First-principles data

Task: estimate the HSE06 hybrid DFT result for the (100) surface of SnFr2I4 in #139 (12.3 Å slab).
Answer: surface energy 0.0 J/m2

Q: What does PET-OMAD-S (machine-learned potential) give for the (11-20) surface of Zn2Au2MgSr in #164 (4.5 Å slab)?
A: The surface energy is 0.9 J/m2.

Q: What does rVV10 give for a neutral sulfur vacancy defect (2-fold site) in PtGeS2Se in #12 (30-atom cell, chemical potentials of the pure elements)?
A: The formation energy is 1.9 eV.

Q: What does HISS give for Au2InSb in #123?
A: The calculated band gap is 0.0 eV.

Q: What does HSE06 hybrid DFT give for a (110) surface slab of NiPt2Y3 (~12 Å thick ({110} of the parent cubic lattice), outermost Pt replaced by Co)?
A: The density of states within about 0.2 eV of the Fermi level is 0.627 states/eV per atom.

Task: estimate the DFT-LDA result for a freestanding sheet of CrTlO2Cl2 in #25 (layer number N = 1).
Answer: magnetic moment 0.5 μB/atom

Q: What does r²SCAN+D3(BJ) give for a freestanding sheet of ordered HfS1.4Se0.6 in #8 (layer number N = 1) (remark: doubtful)?
A: The electron effective mass is 0.43 m_e.

Task: estimate the HSEsol result for the (11-20) surface of AgMgCl3 in #148 (13.0 Å slab).
Answer: ionization potential 8.0 eV

Q: What does r2SCAN meta-GGA give for a neutral Ta vacancy (site 1 of 2) in MgZrTa2O8 in P2 (24-atom cell)?
A: The mean outward shift of the defect site's first shell of neighbours is 0.173 Å and the largest shift of a host atom is 0.436 Å.

Task: estimate the DFT-LDA result for the (010) surface of Sr2Ir2CuSi3 in Amm2 (10.5 Å film).
Answer: work function 3.2 eV

Q: What does DFT (PBEsol) give for Al6AuCuLa6Si4 in #189?
A: The formation energy is -0.6 eV/atom.

Q: What does DFT (PBEsol) give for the (110) surface of RuRhPt2Al4 in P4mm (4.3 Å film) (remark: doubtful)?
A: The density of states within about 0.2 eV of the Fermi level is 0.655 states/eV per atom.

Task: estimate the r2SCAN meta-GGA result for NaAlSe2 in I-42d.
Answer: hole mass (harmonic mean over directions) 0.639 m_e

Q: What does r2SCAN meta-GGA give for a neutral palladium vacancy defect (next to 12 Pd) in Pd7Fe in #225 (32-atom host supercell, Fe-rich regime)?
A: The formation energy is 1.3 eV.

Task: estimate the DFT (PBEsol) result for niobium replacing silicon in wurtzite-stannite copper zinc silicon selenide (on 1 of 4 sublattice sites).
Answer: substitution energy 0.5 eV

Q: What does r²SCAN+rVV10 give for Cu3InO2 in #72?
A: The formation energy is -0.5 eV/atom.

Q: What does r²SCAN+SOC give for hafnium replacing tantalum in RhV3Ta2 in #194 (on 1 of 12 sublattice sites)?
A: The substitution energy is -0.1 eV.

Q: What does PET-OMAD-S (machine-learned potential) give for ordered Hf1.25Zr0.75N in #8?
A: The volume is 15 Å³/atom.

Task: estimate the HSE06 hybrid DFT result for a neutral zinc-on-scandium antisite defect in ordered Mg0.5Zn0.5Sc in #123 (32-atom cell, chemical potentials of the pure elements) (remark: doubtful: it includes the strain energy of another functional's geometry).
Answer: formation energy 0.6 eV

Task: estimate the DFT-LDA result for the (101) surface of Zr2MgAs2 in #127 (12.8 Å slab).
Answer: work function 4.0 eV

Q: What does BEEF-vdW give for Co6Ir in #187?
A: The density of states within about 0.4 eV of the Fermi level is 1.050 states/eV per atom, the spin polarisation near the Fermi level is -37.92 % and the largest spin moment on one atom is 1.666 μB.

Q: What does DFT (PBEsol) give for potassium replacing silver in Hg2AgBSe4 in #82 (on 1 of 4 sublattice sites)?
A: The substitution energy is -0.8 eV.

Q: What does r²SCAN+D3(BJ) give for a sheet of Sb2SeTe2 in P21/m (3 layers)?
A: The cleavage energy is 0.3 J/m2.

Task: estimate the HSEsol result for Ga3V5 in #119.
Answer: density of states within about 0.4 eV of the Fermi level 0.436 states/eV per atom